First-principles data

| Crystal | System | Theory | Remark | Initial-state O 1s binding-energy shift (relative to its element's mean in the defect-free film) [eV] | Initial-state O 1s binding-energy shift (relative to the same atom without the defect) [eV] |
|---|---|---|---|---|---|
| low-density amorphous InGaZnO$_4$ (5.53 g/cm³) | O atom (bonded to 1 In, 1 Ga and 2 Zn; 2.97 Å from the defect) at an O vacancy (charge 0; the missing O was bonded to 3 In and 1 Zn; nearest metals In at 1.7 Å, Zn at 2.0 Å, In at 2.5 Å, In at 2.9 Å and In at 2.9 Å) | r²SCAN | not checked against measurements; a learned potential made the glass; with the core hole its sign may differ | 0.24 | 0.24 |